DFT results

HSE run on geikielite (magnesium metatitanate) (R-3), Zn-for-Ti substitution, 1 in 8 finished: computed widest gap near the Fermi level = 3.569 eV, computed gap between filled and empty levels = 1.409 eV, net spin moment of the cell = 2 μB, largest spin moment on one atom = 0.390 μB [measured: undoped MgTiO3 (geikielite, R-3): band gap = 3.7 eV]
HSE run on iron sesquioxide (Fe2O3) (R-3c) finished: density of states within about 0.4 eV of the Fermi level = 0.000 states/eV per atom, largest spin moment on one atom = 0.954 μB [measured: Fe2O3 (α, corundum, R-3c): ordered moment = 5 μB (for Fe, approximate, neutron diffraction)]
HSE run on TiMn2S6 (C2/m), sheet, 1 layer finished: largest spin moment on one atom = 3.354 μB
r2SCAN+D3(BJ) run on ZrHf2Se3S3 (Cm) finished: density = 6.025 g/cm³, mean distance to the nearest neighbour = 2.575 Å, lattice constant a = 6.400 Å, lattice constant b = 11.09 Å, lattice constant c = 6.069 Å, β of the conventional cell = 90.68 °
GGA-PBEsol run on LaRhCuZn (R3m), neutral Cu vacancy defect, 32-atom cell finished: density of states within about 0.4 eV of the Fermi level = 0.496 states/eV per atom
r²SCAN run on PtPd2Te6, (11-20) thin film, about 10 Å thick ({10-10} on the underlying hexagonal axes), with Se for the outermost Te finished: computed band gap = 0.00 eV
rVV10 run on Hf3Ta2S2Se8 (Cm), nanosheet, 1 layer finished: cleavage energy = 0.42 J/m2
DFT-LDA run on Ca3In4Ge2 (P31m) finished: density of states within about 0.4 eV of the Fermi level = 0.377 states/eV per atom
MS0 run on LiLa2FeO6 (R-3), Lu-for-La substitution, 1 in 8 (remark: not the ground state; doubtful: it includes the strain energy of another functional's geometry) finished: substitution energy = 0.91 eV
r²SCAN run on MnFe4 (P-1) finished: density of states within about 0.4 eV of the Fermi level = 0.699 states/eV per atom, spin polarisation near the Fermi level = 23.77 %, largest spin moment on one atom = 2.470 μB
r²SCAN run on TaNi3 (Pm-3n), neutral Ta on the Ni site, 32-atom cell finished: density of states within about 0.4 eV of the Fermi level = 0.650 states/eV per atom
r2SCAN+D3(BJ) run on LaAuSi (P-6m2), (11-20) surface plane, 10.8 Å film finished: work function = 3.68 eV
MS-B86bl run on Nb2Co2In (P4/mbm), (101) surface plane, 8.4 Å film finished: computed band gap = 0.00 eV
r²SCAN run on Sn2S3Se (Cm), nanosheet, 1 layer (remark: doubtful) finished: ionization potential = 6.75 eV
r2SCAN+D3(BJ) run on hcp barium metal, (0001) surface plane, 10.7 Å film finished: work function = 2.31 eV [measured: Ba (Im-3m): work function = 2.5 eV (value at 0 K)]
PBEsol+D3 run on SrTe2 (I4/mcm), (100) surface, 6.9 Å film finished: computed band gap = 1.18 eV
N12 run on Y2ScAlO6 (R-3), (11-20) surface plane, 10.9 Å film (remark: doubtful: it includes the strain energy of another functional's geometry) finished: surface energy = 1.16 J/m2
WC run on SnBiSe3 (P21/m), (010) surface plane, 6.0 Å film (remark: doubtful: it includes the strain energy of another functional's geometry) finished: surface energy = 0.53 J/m2
rev-vdW-DF2 run on ZrInSeS (R3m), W-for-Zr substitution, 1 in 7 (remark: doubtful: the cells may differ in a second way, such as a distortion that only some of them made, so their differences needn't come from the stated change) finished: density of states within about 0.4 eV of the Fermi level = 0.399 states/eV per atom
HSE06+D3 run on Zr2SSe3 (Pmn21) finished: computed band gap = 1.19 eV
GGA-PBEsol run on Rh4Pt (I4/m), neutral Pt-on-Rh antisite, 30-atom cell, Pt-rich finished: formation energy = -0.03 eV
r²SCAN run on Mg2Au4AgAl (R-3m), neutral Mg-on-Al antisite, 32-atom cell, from the pure elements finished: formation energy = -0.32 eV
r²SCAN run on Y3Sc2InN6 (P4mm), neutral Y vacancy defect (site 2 of 3), 48-atom cell finished: mean outward shift of the defect site's first shell of neighbours = 0.167 Å, largest shift of a host atom = 0.257 Å
DFT-LDA run on Rb2NiCl5 (I4mm), (100) surface plane, 10.5 Å film finished: electron affinity = 5.92 eV